Computed values

crystal & space group & theory & result \\
\hline
Al$_7$GeMgSc$_3$ & Pmmm & DFT (r2SCAN) & density 3.35 g/cm³; energy above competing phases 61 meV/atom; cohesive energy 4.02 eV/atom; states at Fermi level 0.35 per eV per atom \\
Na$_2$PdSeTe & Imm2 & vdW-DF-cx & density 4.82 g/cm³; energy above competing phases 76 meV/atom \\